DFT results

At the PBEsol level, Ga2AlB2N5 in R3m shows an aggregate shear-wave velocity V_S of 4.695 km s⁻¹ and a θ_D^el of 751.8 K. According to PET-OMat-S (machine-learned potential), InGaAlPTe3 in Cm has an aggregate shear-wave velocity V_S of 1.997 km s⁻¹ and a θ_D^el of 211.6 K. According to PBEsol, FrAgCu2Te2 in C2/m has an aggregate shear-wave velocity V_S of 1.152 km s⁻¹ and a θ_D^el of 116.8 K. At the PBEsol level, CaYPd6Au4 in Immm shows an aggregate shear-wave velocity V_S of 2.154 km s⁻¹ and a θ_D^el of 272.6 K. According to PBEsol, Cs2HgFBr3 in Immm has an aggregate shear-wave velocity V_S of 1.049 km s⁻¹ and a θ_D^el of 108.9 K. According to PET-OMAD-S (machine-learned potential), ordered NbAs0.75P0.25 in C2 has an aggregate shear-wave velocity V_S of 3.196 km s⁻¹ and a θ_D^el of 414.4 K. At the PET-OMAD-S+D3(BJ) (machine-learned potential) level, ordered AuSeBr0.75Cl0.25 in P1 shows an aggregate shear-wave velocity V_S of 1.222 km s⁻¹ and a θ_D^el of 140.1 K. At the PBEsol level, wolframite-type gallium orthoniobate shows an aggregate shear-wave velocity V_S of 3.641 km s⁻¹ and a θ_D^el of 553.5 K. According to PET-OMat-S (machine-learned potential), ordered HfGeSe0.75S0.25 in I4mm has an aggregate shear-wave velocity V_S of 2.732 km s⁻¹ and a θ_D^el of 340.0 K. According to SevenNet-l3i5 (machine-learned potential), ordered Hf0.5Zr0.5SnO4 in C2 has an aggregate shear-wave velocity V_S of 3.029 km s⁻¹ and a θ_D^el of 442.8 K. At the HSEsol level, Al3B2P3As2 in R3m shows an aggregate shear-wave velocity V_S of 4.374 km s⁻¹ and a θ_D^el of 557.4 K. At the PET-OMAD-S (machine-learned potential) level, PdPt2Te6 in R-3 shows an aggregate shear-wave velocity V_S of 1.776 km s⁻¹ and a θ_D^el of 205.2 K. At the PBEsol level, Ba3SrCo2Pd2N2 in Fmmm shows an aggregate shear-wave velocity V_S of 2.180 km s⁻¹ and a θ_D^el of 261.3 K. According to PET-OMAD-S (machine-learned potential), ordered Cs0.25K0.25Rb0.5MgSb in I4mm has an aggregate shear-wave velocity V_S of 1.836 km s⁻¹ and a θ_D^el of 188.6 K. At the PBEsol level, ordered In0.5Al0.25Ga0.25S in P1 shows an aggregate shear-wave velocity V_S of 2.312 km s⁻¹ and a θ_D^el of 268.2 K. At the PBEsol level, Sc3AlB8 in P6/mmm shows an aggregate shear-wave velocity V_S of 7.155 km s⁻¹ and a θ_D^el of 1107 K.